Crystal & Space group & System & Functional & Remark & Result \\
\hline
TaWMo$_4$CoIr & No. 25 & - & MACE-MPA-0 (machine-learned potential) & - & arithmetic mean of the Voigt and Reuss shear moduli 84.44 GPa; modulus of elasticity (Hill average) 228.9 GPa; Poisson's ratio (Hill) 0.355; longitudinal sound velocity v$_l$ (polycrystalline) 5.268 km s⁻¹; polycrystalline transverse sound velocity 2.495 km s⁻¹; Debye temperature from elastic wave velocities 336.7 K \\
Co$_5$Ni$_3$Ag$_2$ & No. 38 & - & SevenNet-l3i5 (machine-learned potential) & - & arithmetic mean of the Voigt and Reuss shear moduli 26.50 GPa; modulus of elasticity (Hill average) 75.39 GPa; Poisson's ratio (Hill) 0.422; longitudinal sound velocity v$_l$ (polycrystalline) 4.634 km s⁻¹; polycrystalline transverse sound velocity 1.699 km s⁻¹; Debye temperature from elastic wave velocities 248.0 K \\
Y$_5$LiIn$_4$ & No. 123 & - & PET-OMat-S (machine-learned potential) & - & arithmetic mean of the Voigt and Reuss shear moduli 20.97 GPa; modulus of elasticity (Hill average) 55.23 GPa; C11 63.17 GPa; C12 36.50 GPa; C13 48.74 GPa; C33 61.86 GPa \\
BeHg$_3$S$_2$Te$_2$ & No. 160 & - & r2SCAN meta-GGA & - & arithmetic mean of the Voigt and Reuss shear moduli 14.51 GPa; modulus of elasticity (Hill average) 39.76 GPa; C11 72.36 GPa; C12 35.66 GPa; C13 36.52 GPa; C33 101.6 GPa \\
ZrTaV$_4$ & No. 8 & - & PET-OMAD-S (machine-learned potential) & - & arithmetic mean of the Voigt and Reuss shear moduli 22.45 GPa; modulus of elasticity (Hill average) 64.15 GPa; maximum phonon frequency at Γ (simulation cell) 332.2 cm-1; configurational energy (Pmma ordering taken as zero) 0.961 meV/atom; Poisson's ratio (Hill) 0.429; longitudinal sound velocity v$_l$ (polycrystalline) 4.563 km s⁻¹ \\
CsKZn$_2$P$_2$ & No. 164 & constrained to the CsKZn$_2$As$_2$ lattice & r2SCAN meta-GGA & - & arithmetic mean of the Voigt and Reuss shear moduli 23.93 GPa; modulus of elasticity (Hill average) 55.31 GPa; C11 81.13 GPa; C12 11.98 GPa; C13 4.88 GPa \\
Be$_2$HgSSe$_2$ & No. 36 & - & SevenNet-l3i5 (machine-learned potential) & - & arithmetic mean of the Voigt and Reuss shear moduli 29.44 GPa; modulus of elasticity (Hill average) 77.00 GPa; Poisson's ratio (Hill) 0.308; longitudinal sound velocity v$_l$ (polycrystalline) 4.315 km s⁻¹; polycrystalline transverse sound velocity 2.274 km s⁻¹; Debye temperature from elastic wave velocities 279.5 K \\
Al$_3$S$_4$ & No. 65 & - & PET-MAD-S 1.6 (machine-learned potential) & - & arithmetic mean of the Voigt and Reuss shear moduli 55.57 GPa; modulus of elasticity (Hill average) 133.4 GPa; Poisson's ratio (Hill) 0.200; longitudinal sound velocity v$_l$ (polycrystalline) 7.214 km s⁻¹; polycrystalline transverse sound velocity 4.416 km s⁻¹; Debye temperature from elastic wave velocities 560.0 K \\
Ga$_2$NP & No. 31 & - & GGA-PBEsol & - & arithmetic mean of the Voigt and Reuss shear moduli 64.59 GPa; modulus of elasticity (Hill average) 163.3 GPa; Poisson's ratio (Hill) 0.264; estimated Vickers hardness (empirical correlation) 9.753 GPa; longitudinal sound velocity v$_l$ (polycrystalline) 6.341 km s⁻¹; polycrystalline transverse sound velocity 3.589 km s⁻¹ \\
BeHg$_3$S$_4$ & No. 160 & - & PET-OMAD-S (machine-learned potential) & - & arithmetic mean of the Voigt and Reuss shear moduli 17.41 GPa; modulus of elasticity (Hill average) 47.72 GPa; C11 74.87 GPa; C12 44.71 GPa; C13 50.47 GPa; C33 132.8 GPa \\
CsKCa$_2$Bi$_2$ & No. 99 & - & PET-OMat-S (machine-learned potential) & - & arithmetic mean of the Voigt and Reuss shear moduli 7.35 GPa; modulus of elasticity (Hill average) 19.04 GPa; C11 31.21 GPa; C12 5.46 GPa; C13 10.67 GPa; C33 22.96 GPa \\
Cs$_2$InCrBr$_6$ & No. 225 & - & PET-OMat-S (machine-learned potential) & not the ground state & arithmetic mean of the Voigt and Reuss shear moduli 7.71 GPa; modulus of elasticity (Hill average) 19.89 GPa; C11 34.68 GPa; C12 6.24 GPa; C44 4.99 GPa; Poisson's ratio (Hill) 0.289 \\